Calculated properties

[ωB97M-V//PBE0-D3(BJ)] gas-phase reaction FeCpI(CO)2 → FeCpI(CO) + CO (remark: this method missed its lab check; unsure, as CCSD(T) disagrees; a ground state's spin is unsure): DH_298 (bond dissociation enthalpy) = 93.8 kJ mol⁻¹, ΔG_rxn at 298 K and 1 bar = 40 kJ mol⁻¹, ΔG_rxn at 500 K and 1 bar = 4 kJ mol⁻¹, ΔG_rxn at 700 K and 1 bar = -32 kJ mol⁻¹
[rev-vdW-DF2//r2SCAN+rVV10] bare molybdenum(110), reaction PhSH → S* + C6H5* + H* (in which further bonds part too; PhSH = benzenethiol), cell footprint 1.12 nm² (remark: not checked against measurements; other bonds change too): reaction energy with the products still adsorbed, referenced to the separated reactants = -5.97 eV
[r2SCAN-D4//ωB97X-D3(BJ)] the gas-phase dissociative ionization e⁻ + Mo(EtCp)(CO)2(NO) → Mo(EtCp)(CO)2⁺ (rearranged) + NO + 2 e⁻ (remark: not checked against measurements; a ground state's spin is unsure): thermochemical threshold at 0 K = 10.60 eV
[HSE06 on r2SCAN geometries] non-crystalline In–Ga–Zn oxide with [In]:[Ga]:[Zn] = 1:2:1, O atom (neighbours Ga at 1.83 Å (which has 3 O), Ga at 1.87 Å (4 O), Zn at 2.02 Å (4 O); 3.07 Å from the defect) at an O vacancy (charge +1; the missing O was bonded to 3 Ga; nearest metals Ga at 1.7 Å, Ga at 1.9 Å, Ga at 2.6 Å, Ga at 3.4 Å and Zn at 3.4 Å) (remark: not checked against measurements; a learned potential made the glass; this form is never the stable one in HSE06): ¹⁷O a_iso = -30.0 MHz, ¹⁷O hyperfine principal value (smallest in magnitude) = -16.0 MHz, intermediate-magnitude principal value of the ¹⁷O hyperfine tensor = -16.2 MHz, ¹⁷O HFC tensor principal value of greatest magnitude = -57.7 MHz
[LAK on r2SCAN geometries] In₂O₃ with an amorphous structure, In atom (bonded to 5 O; 2.92 Å from the defect) at an O vacancy holding one H (charge -1; as H on metal; the missing O was bonded to 3 In; nearest metals In at 1.8 Å, In at 1.9 Å, In at 2.2 Å, In at 3.5 Å and In at 3.5 Å) (remark: such values missed their lab check, which had only other elements; a learned potential made the glass; it may ionize in a larger cell; metals trap two of the electrons, and in HSE06 such forms are almost never as stable as charge +1): ¹¹⁵In quadrupolar coupling constant C_Q = -240 MHz
[ωB97M-V/C-PCM//B3LYP-D4] aqueous cleavage of the Si-O bond of SiH3-OSiH3 (a cluster model of hydrogen silsesquioxane) by acid hydrolysis with H3O⁺, 3 extra explicit H2O, [etchant] = 1 M, associative pathway (remark: this method missed its lab check; probably too high, as the hydronium must stay beside the bond): free energy of activation ΔG_act (25 °C, max. rise from reactants or any prior minimum) = 82.3 kJ mol⁻¹, log10 of the pseudo-first-order Eyring rate constant per bond in s⁻¹ at 25 °C and 1 mol/L etchant = -1.6
[r2SCAN on r2SCAN+rVV10 geometries] O-bound H⁺ at the 180° DW on (010) in o-HfO₂ (Pca2_1), Pbca-type wall with reversed tetragonal displacements and in-register polar layers, defect of charge +1 at fractional coordinates (0.25, 0.25, 0.25) of the nonpolar parent, 4-fold oxygen site, wall area per defect 53 Å² (remark: not checked against measurements; the proton changes its anion as the wall passes; uncorrected for its images' field, which can attract the wall): absolute value of the defect energy difference between the two domains = 0.000 eV
[scalar-relativistic MP2] isolated neutral Zn–Sr diatomic system, zero of energy at infinitely separated atoms, lowest electronic state obtained (remark: not checked against measurements): potential energy of interaction with the atoms 0.9 Å apart = 199.8 eV, potential energy of interaction with the atoms 1 Å apart = 127.5 eV, potential energy of interaction with the atoms 1.1 Å apart = 83.78 eV, potential energy of interaction with the atoms 1.2 Å apart = 56.25 eV, potential energy of interaction with the atoms 1.8 Å apart = 8.329 eV, potential energy of interaction with the atoms 2 Å apart = 5.054 eV
[ωB97X-D3(BJ)] gaseous Al(EtCp)(CH3)2: electric dipole magnitude = 1.22 D
[ωB97M-V/SMD//B3LYP-D4] NH₃-assisted hydrolysis of the Si–Si bond in the silicon cluster model SiH(SiH₃)₂-SiH₃ in aqueous solution, 3 extra explicit H2O, [etchant] = 1 M, associative pathway (remark: this method missed its lab check): ΔG of the reactant complex vs. separated reactants (25 °C) = 30.1 kJ mol⁻¹, Gibbs energy of activation Δ‡G for TS1 measured from the isolated reactants (formation of the Si-O bond, 25 °C) = 84.0 kJ mol⁻¹, Gibbs free energy of the first intermediate (adduct) relative to the separated reactants at 25 °C = 73.7 kJ mol⁻¹, free energy of the second transition state (Si–Si bond breaking) with respect to the isolated reactants at 25 °C = 101.9 kJ mol⁻¹, G(INT2) − G(separated reactants) at 25 °C (bond broken, new group on the center) = 84.1 kJ mol⁻¹, ΔG(TS3, H transfer) vs. separated reactants at 25 °C = 88.7 kJ mol⁻¹
[B2GP-PLYP-D3(BJ)//ωB97X-D3(BJ)] the gas-phase dissociative ionization e⁻ + InMe(OAc) → In(OAc) + CH3⁺ + 2 e⁻ (remark: not checked against measurements): thermochemical threshold at 0 K = 10.40 eV
[a collision-limit estimate on ωB97M(2)//PBE0-D3(BJ)] the gas-phase reaction CdCl → Cd + Cl (remark: not checked against measurements): log10 of an upper bound on the high-pressure rate constant in s⁻¹ at 200 °C = -6.8, log10 of an upper bound on the high-pressure rate constant in s⁻¹ at 300 °C = -3.2, log10 of an upper bound on the high-pressure rate constant in s⁻¹ at 400 °C = -0.6
[r2SCAN+rVV10] lone Pd atom on free-standing graphene with a N–O alternately co-doped double vacancy (4 rim atoms substituted), as adsorbed, periodic sheet model with 70 atoms: Φ (atom side) = 3.83 eV
[r2SCAN with semicore states] a-InGaZnO₄ (low density, 5.53 g/cc), O atom (bonded to 1 In, 2 Ga and 1 Zn at 1.83 to 2.46 Å), defect-free, melt-quenched sample 6 (remark: such values missed their lab check; a learned potential made the glass): C_Q (e²qQ/h) of ¹⁷O = 4.49 MHz
[RPBE-D3//r2SCAN+rVV10] W(CO)6 adsorbed on α-quartz SiO2(0001) with 9.7 geminal silanols per nm², coverage 0.70 per nm², intact (remark: the same calculation in r2SCAN+rVV10 missed its lab check): E_slab+ads − E_slab − E_ads,free = -0.49 eV
[HSE06 on r2SCAN geometries] non-crystalline In–Ga–Zn oxide with [In]:[Ga]:[Zn] = 4:1:1, O atom (bonded to 2 Ga and 1 Zn; 2.53 Å from the defect) at an O vacancy holding one H (charge +1; as H on metal; the missing O was bonded to 3 In and 1 Ga; nearest metals In at 2.1 Å, Ga at 2.2 Å, In at 2.3 Å, In at 2.7 Å and Zn at 3.0 Å) (remark: such values missed their lab check; a learned potential made the glass): C_Q (e²qQ/h) of ¹⁷O = 4.97 MHz